According to HSE06-D3(BJ) on r2SCAN+rVV10 geometries, bilayer α-In2Se3 (tetrahedral sides facing away from each other) sliding from AbBcA BaCcB to AbBcA CbAaC stacking (out-of-plane pressure of 0.5 GPa, stacking labeled bottom to top, anions in uppercase) (remark: not checked against measurements; a layer's own planes slip at some shifts, so it may keep its form only by symmetry) has a change in electrostatic potential difference across the slab (vacuum above minus vacuum below) of -35.0 mV and a magnitude of ΔP_2D/2 on switching (out-of-plane dipole per unit area) of 0.155 pC/m. According to PBE0-D3(BJ)//ωB97X-D3(BJ), the gas-phase dissociative ionization e⁻ + GaH(OiPr) → Ga(OiPr)⁺ + H + 2 e⁻ (remark: not checked against measurements) has a 0 K thermochemical threshold energy of 9.69 eV. At the r2SCAN+rVV10 level, XeF2 adsorbed on amorphous Al2O3 with 7.2 F per nm² (coverage 0.90 per nm², intact) (remark: one small patch, and a learned potential made the glass; the surface is metastable, as it has a lower form; at best metastable, as a reacted form is lower in r2SCAN+rVV10) shows an adsorbate net charge from Bader analysis of 0.01 e and a vacuum level shift upon adsorption of -0.86 eV. According to r2SCAN+rVV10, Rh_6/1T-PtSe2 (monolayer) (lowest in energy among the heaped or upright isomers) has a d_min(Rh-Rh) in the cluster of 2.47 Å, a distance to the nearest surface Se atom of 2.31 Å, a total Bader charge of the cluster of 0.37 e, a total Hirshfeld spin moment of the cluster of 1.6 μB and an energy to detach the cluster from the support with its shape held frozen (positive if bound) of 7.31 eV. According to rev-vdW-DF2, Al(N(CH3)2)Cl2 bound to the Al termination of γ-TiAl(110) (remark: this method missed its lab check on binding energies) has a Gibbs free energy change on adsorption (harmonic) at 200 °C and 10 Pa of -1.02 eV, a Gibbs free energy change on adsorption (harmonic) at 300 °C and 10 Pa of -0.73 eV and a Gibbs free energy change on adsorption (harmonic) at 400 °C and 10 Pa of -0.45 eV. At the r2SCAN+rVV10 + transition-state theory with a kT/h prefactor level, a silicon dangling bond back-bonded to three nitrogen atoms near the interface of Si3N4 on polar GaN faces (5.1 Å into the amorphous Si3N4 from interface 2, the N face, (000-1), of GaN against Si3N4, total charge 0, reaction: Si• + HF → Si-F + H) (remark: one path at one site in one model; a higher saddle may be missing; more than one step, with one saddle converged; not checked against measurements) shows a decadic logarithm of the ZPVE-corrected rate constant of the reverse reaction in s⁻¹ at 125 °C of 6.4 and a decadic logarithm of the ZPVE-corrected rate constant of the reverse reaction in s⁻¹ at 400 °C of 9.3. At the HSE06 on r2SCAN geometries level, an H atom (neighbours Zn at 1.66 Å (which has 3 O), Zn at 1.76 Å (4 O); nearest O at 2.66 and 2.73 Å) at an O vacancy holding one H (charge -1; as H on metal; the missing O was bonded to 1 In, 1 Ga and 1 Zn; nearest metals In at 1.7 Å, Ga at 1.8 Å, Zn at 2.1 Å, Zn at 2.8 Å and Ga at 3.1 Å) in melt-quenched amorphous InGaZnO4 (quench rate 3 K/ps) (remark: such values missed their lab check, which had only other elements; a learned potential made the glass; metals trap two of the electrons, and in HSE06 such forms are almost never as stable as charge +1) shows an electric quadrupole coupling constant C_Q of the ²H nucleus of -0.042 MHz and a quadrupole asymmetry parameter η of 0.77. At the RPBE on r2SCAN geometries level, Rh_Cu in a-Cu50Zr50 (mean of the per-site values) (remark: not checked against measurements; a learned potential made the glass) shows an energy of substitution with Rh and Cu chemical potentials taken from the bulk elements of -1.19 eV. At the RPBE//rev-vdW-DF2 level, the reaction N(CH3)2* + HI* → HN(CH3)2* + I* on W(110) (remark: not checked against measurements) shows a ΔE_r (each adsorbed species calculated separately) of -1.85 eV. According to RPBE, Rh self-diffusion along the coincidence interface of Rh(111) with Ti-terminated TiN(111) (16:13 surface unit cells, twist angle 13.9°, in-plane strain in TiN of -0.4% and -0.4%) (remark: the same calculation in r2SCAN missed its lab check; an idealized interface) has a formation energy of a Rh vacancy, E_f^vac of 1.31 eV and a formation energy of the Rh self-interstitial atom (SIA) of 4.26 eV. According to PBE0-D3(BJ)/SMD//B3LYP-D4 with no outer waters and a literature proton hydration energy, the ligand exchange [MoO3(OH)]⁻ + H⁺ + Cl⁻ → [MoO3Cl]⁻ + H2O in water (remark: not checked against measurements, and ωB97M-V/SMD's mean absolute error on binding constants is 8.1 log units) has a log10(K_eq) at T = 25 °C of 8.3. At the PBEsol on r2SCAN geometries level, molybdenum diffusing interstitially in ZrB2 (zirconium diboride) (P6/mmm) (remark: not checked against measurements; may not be converged with the cell's size) shows a transition-state solution energy of Mo, highest saddle, vs. elemental bulk Mo of 13.77 eV. At the RPBE//rev-vdW-DF2 level, the reaction Mo((CH3)3CN)2(N(CH3)2)(NH2)* → Mo((CH3)3CN)2(NH2)* + N(CH3)2* on Mo/N-terminated β-Mo2N(001) (remark: this method puts whole depositions too far uphill; the program warned about an electronic state) shows a ΔE_r (each adsorbed species calculated separately) of 0.38 eV. At the r2SCAN + transition-state theory with r2SCAN vibrations level, a vacant Al site on the Al/Hf-terminated (001) facet of HfAl (structure type CrB) (ideal bulk-truncated surface) (remark: this method missed its lab check on pure metals' adatoms; this ideal face wouldn't be stable in equilibrium) shows a log10 D_defect (cm²/s) at 300 °C, ∥ [100] of -8.9, a log10 of the surface mass-transport diffusivity δD (cm³/s) at 100 °C along [100], stoichiometric crystal of -33.0, a log10 of the surface mass-transport diffusivity δD (cm³/s) at 300 °C along [100], stoichiometric crystal of -25.0 and a log10 of the surface mass-transport diffusivity δD (cm³/s) at 400 °C along [100], stoichiometric crystal of -22.8. According to r2SCAN meta-GGA, a Zn atom (bonded to 5 O; to 4 O without the defect; 3.70 Å from the defect) at an O vacancy (charge 0; the missing O was bonded to 1 Ga and 3 Zn; nearest metals Ga at 1.6 Å, Zn at 1.6 Å, Zn at 1.9 Å, Zn at 2.5 Å and Zn at 3.3 Å) in a-InGaZnO (In:Ga:Zn = 1:3:6) (remark: not checked against measurements; a learned potential made the glass; with the core hole its sign may differ) has an initial-state zinc 1s core-electron binding energy minus its mean value in the film without defects of -0.28 eV and a Zn 1s BE shift (initial state only, same atom, defective minus pristine) of -0.03 eV. According to r2SCAN meta-GGA, the Vac_O-Si_Hf associate in hafnon (hafnium orthosilicate) (charge +2, Cs symmetry, local vibrational mode: the 5th highest of 5, mostly of atoms other than the defect's Si, in a phonon gap) (remark: its lab check passed, but had no case like this; may lie within the host's longitudinal optical band) has an isotopic shift Δν in the harmonic approximation (³⁰Si relative to ²⁸Si at the Si atom of the defect) of -1.4 cm^-1. According to optB86b-vdW, an antiparallel bilayer of InSe in AbbA BaaB stacking (registry given bottom first, anions in caps) (remark: not checked against measurements) has a VBM relative to the vacuum level above of -5.842 eV and an E_C − E_vac,top of -4.787 eV. At the harmonic transition-state theory on r2SCAN+rVV10//rev-vdW-DF2 level, the elementary step CH3CH(CH3)OH* + * → CH3C(CH3)OH* + H* on Ni(111) (remark: the same calculation in rev-vdW-DF2 missed its lab check on barriers) shows a base-10 logarithm of the forward reaction rate constant in s⁻¹ at 200 °C of 3.4, a base-10 logarithm of the forward reaction rate constant in s⁻¹ at 300 °C of 5.1, a base-10 logarithm of the forward reaction rate constant in s⁻¹ at 400 °C of 6.3, a lg(k_rev/s⁻¹) at 300 °C, site-normalised, unit coverages of 6.2 and a log₁₀ of the surface reaction probability per collision from the gas phase at 300 °C of -4.0. According to r2SCAN + a Boltzmann size-effect model, Ta3Be2 (P4/mbm) ((111) top surface, current in that plane and perpendicular to [10-1], single crystal with fully diffuse surfaces) (remark: not checked against measurements; its bulk resistivity comes from a calculation that missed its lab check; the phonons aren't converged) has an electrical resistivity at T = 295 K for a square cross-section interconnect line with 5 nm width of 60.3 μΩ-cm, an electrical resistivity at T = 295 K for a square cross-section interconnect line with 10 nm width of 47.5 μΩ-cm and an electrical resistivity at T = 295 K for a square cross-section interconnect line with 20 nm width of 41.5 μΩ-cm. At the r2SCAN meta-GGA level, a free-standing 0.44 nm thick (100) film of Ru2Si (Pnma) (10 atomic layers, both faces Ru-terminated and cut 0.18 Å above the next Si layer, 300 K, current along [010], by projection on atomic spheres) (remark: magnetic here, unlike the bulk, perhaps spuriously; functionals differ widely on its moments; a lower magnetic state may have been missed) shows a relative contribution of atomic layer 1 from the top (ruthenium) to the ballistic conductance of 19.2 %, a relative contribution of atomic layer 2 from the top (silicon) to the ballistic conductance of 1.1 %, a relative contribution of atomic layer 3 from the top (silicon) to the ballistic conductance of 0.9 %, a relative contribution of atomic layer 4 from the top (ruthenium) to the ballistic conductance of 11.4 % and a relative contribution of atomic layer 5 from the top (ruthenium) to the ballistic conductance of 17.4 %. At the r2SCAN+rVV10 on rescaled rev-vdW-DF2 geometries level, one copper atom incorporated on the scandium sublattice of Al3Sc at 2.6 Å below the Al/Sc-terminated (111) face (remark: the same calculation in rev-vdW-DF2 missed its lab check on pure metals) shows an E_f(Cu_Sc) with respect to solid Cu and Sc of 2.31 eV and a ΔE_seg (this site minus the equivalent site at 4.9 Å depth) of -0.49 eV. At the r2SCAN meta-GGA level, Pca2₁ HfO2 with 3.12% Pb on cation sites, compensated by vacancies on 1.56% of O sites (stress-free, one Hf31PbO63 SQS, monodomain, 1 = long axis, 3 = polarization direction with fluorite as the nonpolar reference) (remark: not checked against measurements) shows an elastic stiffness constant C44 of 93 GPa, an elastic stiffness constant C55 of 86 GPa and an elastic stiffness constant C66 of 123 GPa. According to PBE0-D3(BJ), the gas-phase reaction ZnEt2(NMe3) → ZnEt2 + NMe3 (remark: not checked against measurements) has a bond-breaking enthalpy at 298 K of 38.6 kJ/mol and a ΔrS(298 K, 1 bar) of 160 J/(mol K). According to PBEsol + defect scattering theory, the C_i defect in Al2Ti (Cmmm) (cell chosen so that a < b) (remark: not checked against measurements) has an isotropic average of the dilute-limit defect resistivity per at.% of 13.5 μΩ cm per at.%.